First-principles data

| Compound | Space group | Case | Theory | Formation energy per atom [eV/atom] |
|---|---|---|---|---|
| ZrCaSe3 | P2/m | - | r²SCAN+rVV10 | -1.85 |
| RuCaO5 | P2_1/c | - | r2SCAN | -1.50 |
| FeHf2ZrN5 | P1 | - | r2SCAN | -1.41 |
| Ti2Nb3C | C2 | - | r2SCAN | -0.35 |
| Al2Co5Te3 | P-3m1 | - | r²SCAN+rVV10 | -0.25 |
| ordered LaBeGe0.5Si0.5 | P-6m2 | - | r2SCAN | -0.66 |
| MgSc2TaS6 | P-1 | - | r²SCAN+rVV10 | -1.78 |
| InCu5Te4 | Cm | - | r²SCAN+rVV10 | -0.12 |
| TaSc2S5 | P-1 | - | r²SCAN+rVV10 | -1.75 |
| FeCo4Ge | C2/m | - | r2SCAN | -0.05 |
| CaIn3Ge4 | Im-3m | - | r2SCAN | 0.07 |
| TbH3 | P-3c1 | - | r2SCAN | -0.72 |
| SnZrGe | Immm | - | r2SCAN | -0.48 |
| Fe8Ti3O16 | Cc | - | r²SCAN+U | -2.12 |
| Ga3Th2La3 | P4/mbm | no spin | r2SCAN | -0.45 |
| FeBi2O5 | P4/nmm | - | r²SCAN+U+rVV10 | -1.25 |
| Mg3PN | Pm-3m | - | r2SCAN | -0.88 |
| MoNi2ZnP3 | Pm | - | r²SCAN+rVV10 | -0.45 |
| Sc2MgO4 | Fd-3m | - | r2SCAN | -3.56 |
| Ni3Co8 | C2/m | - | r2SCAN | 0.00 |
| Cu3Ti3Sb4 | P-3m1 | - | r²SCAN+rVV10 | -0.23 |
| MoSbO5 | P-1 | - | r²SCAN+rVV10 | -1.84 |
| BeMgS2 | P3m1 | - | r²SCAN+rVV10 | -1.42 |
| Ga2Au2SiO4 | P1 | - | r2SCAN | -1.75 |